The Ca_Al-Cu_i complex in α-alumina (charge +2, spin 1, about C1 symmetry, nucleus: O with 1 Cu at 1.87 Å, 3 Al at 1.88 to 2.10 Å and 1 Ca at 2.33 Å, 1.87 Å from the atom with the most spin) was studied in HSE06, where its isotropic ¹⁷O hyperfine coupling a equals -18.7 MHz, its axial ¹⁷O hyperfine coupling b (A∥ = a + 2b) equals -17.8 MHz, its quadrupole coupling eQVzz/h of ¹⁷O equals -3.91 MHz, its field-gradient asymmetry η equals 0.63, its net spin on the atom (in its Voronoi cell) equals 0.192 electrons and its net s spin on the atom (in its PAW sphere) equals 0.006 electrons. Within r2SCAN, a freestanding 0.44-nm-thick (10-10)-oriented thin film of Ta2N (ditantalum nitride) in P-3m1 (5 atomic planes thick, tantalum outermost on each side, initially 0.89 Å from the tantalum plane beneath, conduction along [1-210] at 300 K) (remark: not checked against measurements) is found to have a ballistic conductance per width of 6.61 G₀/nm, a ballistic conductance per cross-sectional area of 1.15 ×10¹⁵ S/m², a ratio to the bulk's ballistic conductance per area of 1.64 and a ratio to the bulk's conductivity (at the same constant relaxation time) of 1.16. Within PBEsol, wurtzite-structure ZnS with 50% of its cation sites occupied by Cd (stress-free, Zn24Cd24S48 SQS supercell, one configuration, monodomain) (remark: not checked against measurements) is found to have a piezoelectric constant e33 of 0.32 C/m², a piezoelectric constant e31 of -0.20 C/m², a piezoelectric constant e15 of -0.15 C/m² and a piezoelectric constant e31,f of a clamped film of -0.33 C/m². Within HSE06 on r2SCAN geometries, an O atom (bonded to 2 Ga and 1 Zn; 2.80 Å from the defect) at an O vacancy (charge +2; the missing O was bonded to 2 Ga and 1 Zn; nearest metals Ga at 2.0 Å, Ga at 2.1 Å, Zn at 2.5 Å, Ga at 3.3 Å and Ga at 3.4 Å) in gallium zinc oxide (amorphous, 1 Ga per 1 Zn) (remark: such values missed their lab check; a learned potential made the glass) is found to have a quadrupole coupling C_Q of ¹⁷O of 4.53 MHz. Within r2SCAN+rVV10, the band of the Mo-O stretch of O bonded to Mo (the lower in wavenumber of 2 such; one mode per cell) at the reacting site after the step S-H* + MoO2Cl2 → S-MoO2Cl* + HCl on one-third dissociated H2S monolayer on zinc-blende ZnS(110) (one molecule per surface Zn, fragments SH and H) (in-plane cell area of 1.2 nm²) (remark: the product may have lower forms) is found to have a mean length of the stretching bonds of 1.709 Å and a Cartesian force constant between the bond's two atoms (along the bond) of 43.9 eV/Å². Within HSE06 on r2SCAN geometries, an O atom (bonded to 2 Ga and 2 Zn; 3.45 Å from the defect) at an O vacancy (charge 0; the missing O was bonded to 1 In, 1 Ga and 1 Zn; nearest metals Ga at 1.7 Å, Zn at 1.8 Å, Zn at 2.6 Å, In at 2.9 Å and Ga at 3.7 Å) in amorphous phase of In-Ga-Zn-O with 2:1:2 cation stoichiometry (remark: such values missed their lab check; a learned potential made the glass) is found to have a quadrupole coupling C_Q of ¹⁷O of -2.65 MHz. the gas-phase proton-transfer reaction Hf(NH2)Cl3 + NH3 → Hf(NH2)2Cl2 + HCl was studied in PW6B95-D3(BJ)//ωB97X-D3(BJ) (remark: the same calculation in ωB97M-V missed its lab check on activation energies; the saddle lies below the separated products), where its activation enthalpy at 298 K (from separated reactants, singlet path) equals 78.5 kJ/mol. Within r2SCAN, an O atom (bonded to 2 In, 1 Ga and 1 Zn; 3.75 Å from the defect) at interstitial H (charge -1; as a hydroxyl; nearest metals Zn at 2.4 Å, Zn at 2.4 Å, Zn at 2.5 Å, Zn at 2.8 Å and In at 2.9 Å) in amorphous phase of In-Ga-Zn-O with 1:1:2 cation stoichiometry (remark: such values missed their lab check; a learned potential made the glass; it may ionize in a larger cell; metals trap two of the electrons, and in HSE06 such forms are almost never as stable as charge +1; includes a lasting rearrangement of the glass) is found to have a quadrupole coupling C_Q of ¹⁷O of 2.87 MHz and a field-gradient asymmetry η of 0.61. Within r2SCAN on r2SCAN+rVV10 geometries, a C atom (bonded to N and Al of the surface) of reacted CF2 (split into C (on Al and N) and 2 × F (on Al)) on F/AlN(0001) at θ = 0.75 F per surface Al (coverage 1.00 × 10¹⁴ cm⁻²) (remark: the slab has an unscreened polarization field; other products may be lower) is found to have a Bader charge of C (ground state) of 0.68 e. Within r2SCAN, an In atom (bonded to 5 O; 3.66 Å from the defect) at interstitial H (charge +1; as a hydroxyl; nearest metals Zn at 2.4 Å, In at 2.7 Å, In at 2.7 Å, Zn at 2.9 Å and Zn at 3.0 Å) in amorphous phase of In-Ga-Zn-O with 2:1:3 cation stoichiometry (remark: not checked against measurements; a learned potential made the glass; without the cell's charged background, about 0.2 eV higher per unit of positive charge; with the core hole its sign may differ) is found to have an initial-state In 1s binding-energy shift (relative to its element's mean in the defect-free film) of 0.03 eV and an initial-state In 1s binding-energy shift (relative to the same atom without the defect) of 0.14 eV. The band of the bend of CH bonded to two C and two Mo (mixed with the C-C stretch of CH bonded to two C and two Mo; the highest in wavenumber of 5 such; one mode per cell) at the reacting site after the step C5H5* → C5H4* + H* (earlier: Cp is adsorbed alone) on bare Mo(110) (1.1 nm² cell) was studied in PBEsol (remark: not checked against measurements; the product may have lower forms), where its infrared intensity (per cell, field normal to the surface) equals 0.7 km/mol. Within G0W0@ωB97X-D3(BJ)//ωB97X-D3(BJ), gaseous Al(vinyl)Cl2 (name: dichloro(vinyl)aluminium) is found to have a binding energy of occupied level 1 (counted from the highest, with levels of like energy grouped) of 10.9 eV. Within r2SCAN on r2SCAN+rVV10 geometries, the reaction Si-Si + HBr → Si-Br + H-Si of one molecule with one Si-Si bond in non-crystalline SiC hydrogenated to 42 at.% H (cell formula Si40C44H60) (for one 2.39 Å bond taken as typical, with Si (coordinated to 2 C and 2 Si, at 95°, 115° and 130° to the bond) displaced from the attacked Si (coordinated to 1 H, 2 C and 1 Si)) (remark: not checked against measurements; the glass is a bond-switching model) is found to have an energy of the molecule beside the bond before it reacts (relative to the free gas and the empty glass) of 0.90 eV. adsorbed SiH3Cl → adsorbed SiH2Cl + adsorbed H on Co/Si-terminated CoSi(100) bearing 1.3 iPr-amd ligands per nm² (1.56 nm² cell, iPr-amd: N,N'-diisopropylacetamidinate) was studied in harmonic transition-state theory on r2SCAN+rVV10//rev-vdW-DF2 (remark: the same calculation in rev-vdW-DF2 missed its lab check on clean surfaces' barriers; it may split as it lands; the slab's lower magnetic state isn't used), where its log10 of the forward rate constant in s⁻¹ (200 °C) equals 10.4, its log10 of the forward rate constant in s⁻¹ (300 °C) equals 10.9 and its log10 of the forward rate constant in s⁻¹ (400 °C) equals 11.3. The reaction O-H* + CoCp2 → O-Co(C5H5)* + CpH (first ligand exchange) on hydroxylated monoclinic HfO2(-111) with 2.3 terminal and 2.3 bridging OH/nm² (A = 1.31 nm² per surface cell) was studied in HSE06-D3(BJ)//r2SCAN+rVV10 (remark: not checked against measurements; its electronic state is in doubt), where its reaction energy (from the separated reactants to the separated products) equals -0.39 eV and its desorption energy of the gaseous product equals -0.24 eV. iodine-doped ZnTe (F-43m) with a dopant concentration of 5.6×10²⁰ atoms/cm³ (3.12% of the tellurium replaced) (neutral dopants in a periodic supercell, lattice constants fixed at the undoped r2SCAN+rVV10 values, without SOC) was studied in r2SCAN (remark: not checked against measurements), where its number of free electrons per dopant equals 1. Within rev-vdW-DF2, the loss of one H atom from adsorbed CH3CH2I to the Ru(0001) surface, leaving CH2CH2I* and H*, at a CH2CHCHCH2 precoverage of 2.0 per nm² (in-plane cell area 1.02 nm²) (remark: this method missed its lab check on clean surfaces' barriers; any barrier to entering the layer is left out; the saddle is mainly another motion than the bond's breaking; further bonds break past the saddle; the top lies below the separated reactants or products) is found to have an energy of the transition state relative to the gas-phase reactant of -1.07 eV. Within PBEsol on rescaled r2SCAN geometries, one carbon atom captured by a single vacancy in Hf (hafnium) in P63/mmc (equilibrium vacancies, 1 bar CH4 + 1 bar H2, compound formation excluded) (remark: not checked against measurements; a site further from the vacancy may bind it more; beyond the dilute limit, so only a formal value) is found to have a log10 of the solubility in C atoms per host atom (800 °C) of -0.9. Within rev-vdW-DF2, the Rh(PF3)2* fragmentation step giving Rh(PF3)* + PF3* on an Rh(100) slab (remark: this method missed its lab check; a ligand is bound by another atom than usual; an earlier saddle may be higher) is found to have an activation barrier from the adsorbed reactant of 0.10 eV. The recoil ejection of GaF from the surface of rearranged form of fluorinated β-Ga2O3(010), with terminal F and bridging F (GaF (bridging ligands included) kicked normal to and out of the surface, 2 Ga-O, 3 Ga-F and 1 F-Ga bonds to the surface, Ga lying 1.57 Å below the top atom, 1.37 nm² lateral cell, 0 K) was studied in HSE06 on r2SCAN geometries (remark: not checked against measurements), where its frozen-atom removal energy (to take neutral GaF far away with every atom frozen) equals 11.05 eV. The reaction P-O + HBr → P-Br + H-O of one molecule with one P-O bond in P-doped silica glass (PSG, atomic P/Si = 1/8, Si32P4O74 supercell) (post-reaction structure for one representative 1.55 Å bond, target P linked to 4 O, leaving-group O linked to 1 P and 1 Si at 152° to that bond) was studied in r2SCAN+rVV10 (remark: the glass is a bond-switching model), where its distance from the attacked P to the leaving O equals 3.27 Å, its distance from the attacked P to the molecule's Br equals 2.12 Å, its distance from the molecule's Br to the transferred H equals 2.94 Å and its distance from the leaving O to the transferred H equals 0.99 Å. Within r2SCAN, an O atom (neighbours Ga at 2.00 Å (which has 4 O), Ga at 2.07 Å (5 O), Zn at 2.14 Å (4 O), In at 2.16 Å (5 O); 2.42 Å from the defect) at an O vacancy holding one H (charge +1; as H on metal; the missing O was bonded to 3 In and 1 Ga; nearest metals Ga at 1.9 Å, In at 2.2 Å, In at 2.3 Å, In at 2.7 Å and Zn at 3.0 Å) in amorphous phase of In-Ga-Zn-O with 3:1:2 cation stoichiometry (remark: not checked against measurements; a learned potential made the glass; without the cell's charged background, about 0.2 eV higher per unit of positive charge; with the core hole its sign may differ) is found to have an initial-state O 1s binding-energy shift (relative to its element's mean in the defect-free film) of 0.24 eV and an initial-state O 1s binding-energy shift (relative to the same atom without the defect) of 0.36 eV. Within r2SCAN, antipolar HfO2 (Pbca) with La at 12.5% of cation sites and 3.12% of O sites left vacant for charge compensation, dopants filling neighbouring cation planes sequentially, planes normal to c of the polar phase (no applied stress or strain, modeled with a Hf28La4O62 cell) (remark: not checked against measurements; the polar phase is strongly distorted) is found to have an energy relative to the polar Pca21 phase of -15.3 meV per formula unit. Within G0W0@ωB97X-D3(BJ)//ωB97X-D3(BJ), gaseous RuCpCl (name: chloro(cyclopentadienyl)ruthenium) (remark: not checked against measurements) is found to have a binding energy of occupied level 1 (counted from the highest, with levels of like energy grouped) of 8.1 eV, a binding energy of occupied level 2 (counted from the highest, with levels of like energy grouped) of 8.3 eV, a binding energy of occupied level 3 (counted from the highest, with levels of like energy grouped) of 10.3 eV, a binding energy of occupied level 4 (counted from the highest, with levels of like energy grouped) of 11.1 eV, a binding energy of occupied level 5 (counted from the highest, with levels of like energy grouped) of 11.2 eV and a binding energy of occupied level 6 (counted from the highest, with levels of like energy grouped) of 11.9 eV.